Simulation summary

MgLi₄P₂ (P4₂/mnm, tetragonal) was studied in PBEsol (remark: doubtful: two programs disagree under PBEsol), where its calculated band gap equals 0.5 eV.
Within r2SCAN-L, ScTa₃Zr₂ (P6̄2m, hexagonal) is found to have a calculated band gap of 0.0 eV.
Within HSE06, SnSi₇ (Cmm2, orthorhombic) is found to have a calculated band gap of 0.6 eV.
CoAu₂CuSn₂ (Immm, orthorhombic) (+1.5% [100] uniaxial strain) was studied in HSE06 (remark: not the ground state), where its calculated band gap equals 0.0 eV.